Computed values

r2SCAN predicts that the trigonal BiIn2NiPd (11-20) surface in P3m1 (8.9 Å film) has a surface energy σ of 0.69 J/m². r2SCAN predicts that tetragonal AuBa2NRh in P4/mmm has a C33 of 249.8 GPa, a C44 of 17.76 GPa, a VRH Poisson's ratio of 0.306, a polycrystalline longitudinal elastic wave velocity v_l of 3.648 km/s, a transverse elastic wave velocity in the polycrystal of 1.929 km/s and a Debye temperature Θ_D from the average sound velocity of 219.7 K. PBEsol predicts that TlPbBr3 in Cmcm (remark: without LO-TO splitting) has a highest Γ-point phonon frequency of 142 cm⁻¹. r²SCAN+rVV10 predicts that Ta2RuCo5 in Cmmm has an average DOS within approximately ±0.4 eV of the Fermi level of 0.908 states/eV per atom. AM05 gives a neutral Ru vacancy in tetragonal CuNbRu2 in P4/mmm (32-atom cell) an average DOS within approximately ±0.4 eV of the Fermi level of 0.897 states/eV per atom. PET-OMat-S (machine-learned potential) predicts that MgCdZnSeS2 in C2 has a V/N of 24.2 Å3/atom. HISS gives the orthorhombic LaZn4 (1 1 0) surface in Cmcm (21.3 Å film) (remark: doubtful) an average DOS within approximately ±0.2 eV of the Fermi level of 0.442 states/eV per atom. r²SCAN+D3(BJ) predicts that orthorhombic Br2OV in Immm has an a-axis length of 3.585 Å, a lattice parameter b of 3.644 Å, a lattice constant c of 12.78 Å, a mass density of 4.510 g/cc, an average nearest-neighbour interatomic distance of 2.167 Å and a mean layer spacing of 6.390 Å. LDA gives Te substituting for Se (site 1 of 3) in La8As3Se5 in R-3m (1 in 10) (remark: doubtful: it includes the strain energy of another functional's geometry) a substitutional energy of 1.02 eV. MACE-MPA-0 (machine-learned potential) gives trigonal Co7Ti5 in P-3m1 a Hill-averaged shear modulus G_H of 49.78 GPa, an E_VRH of 136.1 GPa, a C11 of 270.6 GPa, a C12 of 129.8 GPa, a C13 of 125.4 GPa and a C33 of 235.8 GPa. MACE-MPA-0 (machine-learned potential) gives Ba substituting for La (next to 1 Bi, 3 Sb and 2 Te) in La6BiSb3Te2 in P-1 (1 in 18) a substitutional energy of 0.43 eV. r2SCAN gives Ir substituting for Pt (site 1 of 3) in tetragonal Co3Fe2Pt5 in P4/mmm (20% Ir) an average DOS within approximately ±0.4 eV of the Fermi level of 0.713 states/eV per atom, a spin polarization around the Fermi energy of -45.37 %, a net spin magnetic moment per cell of 14.78 μB and a highest spin moment of any atom of 3.190 μB.